Computed values

Q: What does r2SCAN on r2SCAN+rVV10 geometries give for a surface W atom (bonded to 10 W, and to Xe of the adsorbate; level with the adsorbate-free surface's top heavy atom) beside reacted XeF2 (split into Xe (on W) and 2 × F (on W)) on pristine tungsten (110) substrate (surface coverage 0.88 nm⁻²) (remark: other products may be lower)?
A: The Q_Bader of W (ground state) is 0.00 e and the Bader charge on W in the core-hole state, including the charge of the hole is -0.56 e.

Q: What does DFT-r2SCAN give for H at an interstitial site (Hᵢ) in 2H-tungsten disulphide (2H polytype, at the measured lattice, charge +1, atom: W with 1 H at 1.85 Å and 6 S at 2.39 to 2.44 Å, 1.9 Å from the defect)?
A: The QTAIM atomic charge of W in the ground state is 1.44 e and the Δq_Bader(W) relative to the pristine bulk is 0.08 e.